With DD-PBE0 on HSE06 geometries, we obtain for the Li_{Zn}-N_{O} associate in InGaZnO4 in P2/m, No. 10 (Ga and Zn ordered in rows, charge +3, spin 1/2, on the O site with 2 Ga and 2 Zn at a mean 1.99 Å, about C1 symmetry, nucleus: N with 2 O at 1.32 to 1.38 Å and 1 Li at 1.86 Å, part of the defect and with the most spin) a ¹⁴N isotropic hyperfine coupling constant of 39.5 MHz, a dipolar hyperfine coupling T of ¹⁴N (A∥ = A_iso + 2T) of 39.4 MHz, a ¹⁴N quadrupole coupling constant e²qQ/h of 5.22 MHz and a spin density integrated over the atom's Voronoi cell of 0.619 electrons. With ωB97M-V//ωB97X-D3(BJ), we obtain for dissociative electron capture by gaseous GaFCl to give GaCl + F⁻ (remark: not checked against measurements) a 0 K thermochemical threshold energy of -0.33 eV.